Simulation summary

Calculations on TiRhAg2 [I4/mmm] with r2SCAN meta-GGA (remark: without LO-TO splitting) yield a highest optical phonon frequency at Γ of 228 1/cm.

With HSE06+D3(BJ), we obtain for Al4TeSe2S [Pm] (remark: without LO-TO splitting) a highest optical phonon frequency at Γ of 481 1/cm.